DFT results

According to DFT (PBEsol), a (001) film of La3RhSe2 (about 9 Å thick (on the ordered crystal's own axes)) has a lattice constant a of 4.263 Å, an average nearest-neighbor distance ⟨dNN⟩ of 2.842 Å and a vertical height h between the lowest and highest atoms of 6.154 Å. At the DFT (r2SCAN) level, HfMoSb (I4/mmm) shows a lattice constant a of 4.370 Å and a c-axis length of 13.26 Å.